DFT results

r2SCAN+rVV10 gives Cs3BaBr5 (space group C2/c) a total magnetic moment per atom of 0.00 μB/atom.